DFT results

formula & symmetry & theory & remark & magnetization M [μB/atom] \\
\hline
Ca$_{2}$YF$_{7}$ & P$\bar{1}$ & DFT-PBEsol & - & 0.00 \\
LaZr$_{2}$Zn$_{6}$ & P6/mmm & DFT (r2SCAN) & the magnetic order is undecided & 0.10 \\
Na$_{2}$Li$_{3}$AuS$_{3}$ & Aem2 & DFT (r2SCAN) & - & 0.00 \\
TbIrPt$_{2}$Ge$_{4}$ & C2/m & DFT (r2SCAN) & 4f moments left out & 0.00 \\
KFe$_{2}$O$_{4}$ & I$\bar{4}$ & r2SCAN+U & - & 0.14 \\
ordered Mg$_{0.5}$Hg$_{0.5}$SnF$_{3}$ & C2/c & DFT (r2SCAN) & - & 0.00 \\
Ga$_{4}$SnTeSe$_{4}$ & R3m & r2SCAN+rVV10 & - & 0.00 \\
TiNb2Os3 & P2/m & DFT (r2SCAN) & - & 0.00 \\
NaCaRh4As4 & P4/mmm & DFT (r2SCAN) & - & 0.00 \\
Tl$_{3}$TaS$_{4}$ & I$\bar{4}$3m & HSEsol & - & 0.00 \\
ScH$_{2}$(BH$_{4}$) & Pban & r2SCAN+rVV10 & - & 0.00 \\
Lu$_{2}$NbO$_{5}$F & P2/c & hybrid DFT (HSE06) & - & 0.00 \\